Q: What does r2SCAN give for an N vacancy with added H near the interface of Al2O3 on GaN(0001) (4.1 Å into the GaN from interface 1, the Ga face, (0001), of GaN against Al2O3) (remark: one site in one model; not checked against measurements)?
A: The energy to release H into an interstitial site 5.1 Å into GaN, Fermi level at the GaN conduction-band minimum is 2.02 eV.